ωB97M-V//r2SCAN+rVV10 gives the reaction O-H* + Ir(acac)3 → O-Ir(acac)2* + Hacac (first ligand exchange) on hydroxylated monoclinic HfO2(-111) with 2.3×10¹⁴ cm⁻² terminal and 2.3×10¹⁴ cm⁻² bridging OH groups (1.31 nm² slab cell) (remark: r2SCAN+rVV10 missed its lab check on barriers; a structure isn't fully relaxed; crowded by its periodic images) a transition-state energy relative to the separated reactants of 0.17 eV.

DFT (r2SCAN) gives hcp Ru (20-21)[1-210] symmetric tilt grain boundary containing W (Γ = 1/0.72 atoms/nm²) (remark: only its sign was checked against measurements; the host has moments that may be an artifact) a solute-induced change in the work of separation per solute atom in the Rice-Wang model, solute staying where cleavage leaves it (negative = embrittling) of 0.33 eV and a ΔW_sep per unit area, no solute redistribution after cleavage of 0.07 J/m².

transition-state theory on RPBE//r2SCAN+rVV10 predicts that the reaction Me* → CH2* + H* (ligand's decomposition on a metal; following CH4 → Me* + H) on adsorbate-free Mo(110) (1.12 nm² slab cell) has a decadic logarithm of the kinetic constant for passing over the barrier, k in s⁻¹, at 100 °C of 5.6, a decadic logarithm of the kinetic constant for passing over the barrier, k in s⁻¹, at 200 °C of 7.2, a decadic logarithm of the kinetic constant for passing over the barrier, k in s⁻¹, at 300 °C of 8.2 and a decadic logarithm of the kinetic constant for passing over the barrier, k in s⁻¹, at 400 °C of 9.0.

DFT (LDA) gives an antiparallel bilayer of HfSe2 on ZrSe2 midway between AbC AcB and AbC BaC stacking (atomic planes listed from the bottom, A/B/C for anions, layers strained to share one in-plane unit cell) (remark: not checked against measurements; rough, as the gap is nearly or fully closed) an E − E(AbC AcB) of 14.22 meV per unit cell, a vdW gap d_vdW (atomic plane to atomic plane) of 3.035 angstrom and a potential step ΔV (upper minus lower vacuum) of 47.6 mV.

rev-vdW-DF2 predicts that the elementary step Mo(NH2)(CO)* → Mo(CO)* + NH2* on the Mo/N termination of β-Mo2N(001) (remark: this method missed its lab check) has a forward activation barrier from the adsorbed reactant of 1.03 eV.

r2SCAN on HSE06 geometries predicts that Cu at the Hf position in ordered Hf0.5Zr0.5O2 (Pc) (polar orthorhombic phase, Hf and Zr in alternate (001) planes, charge 0, spin 3/2, about C1 symmetry, nucleus: O with 1 Cu at 2.05 Å, 2 Zr at 2.13 to 2.33 Å and 1 Hf at 2.24 Å, 2.05 Å from the atom with the most spin) (remark: a lower, rearranged state exists) has a ¹⁷O nuclear quadrupole coupling e²Qq/h of -3.16 MHz and a Voronoi spin population of the atom of 0.148 electrons.

HSE06 (partly with r2SCAN force constants) + T-matrix gives a Zn interstitial defect in diamond (carbon) (q = -1, 1 unpaired spin) (remark: not checked against measurements; leaves out scattering by the defect's spin or reorientation; from a small supercell, whose images affect the defect strongly) a phonon frequency at the scattering resonance of 7.1 THz.

HSE06 (partly with r2SCAN force constants) + T-matrix and Boltzmann transport gives Mg at the C position in 4H-carborundum (neutral defect at the C k site of the 4H polytype, off-site Mg after relaxation (similar to a vacancy–interstitial pair), isotropic average) (remark: the same calculation in r2SCAN missed its lab check; from a small supercell, whose images affect the defect strongly) a κ_ph (T = 300 K, n_def = 1 × 10¹⁷ cm⁻³) of 469 W m-1 K-1, a phonon thermal conductivity at room temperature and a defect density of 1 × 10¹⁸ cm⁻³ of 449 W m-1 K-1, a κ_lat(300 K) at a defect concentration of 1×10¹⁹ cm⁻³ of 341 W m-1 K-1 and a lattice thermal conductivity (LTC) with 1 × 10^20 defects/cm^3 at room temperature of 168 W m-1 K-1.